Computed values

Task: estimate the HSE06 result for monoclinic Ge1 La2 P1 Te2 Y2 [P2/m].
Answer: isotropic aggregate V_P 4.540 km/s, v_t (polycrystal) 2.644 km/s and elastic Debye temperature θ_D 283.8 K

Q: What does HSEsol give for GeSi7 [P-4m2] (-4.5% uniaxial strain along [001], other dimensions held)?
A: The calculated band gap is 0.45 eV.

Task: estimate the r2SCAN result for tetragonal Se3 Sr2 [I41md] (P = 2 GPa) (remark: without LO-TO splitting).
Answer: highest-frequency Γ mode without LO–TO splitting 260 1/cm

Q: What does TPSS give for cubic Ca2 Pd1 Pt1 [Fm-3m]?
A: The DOS near E_F (about ±0.2 eV) is 0.256 states/eV per atom.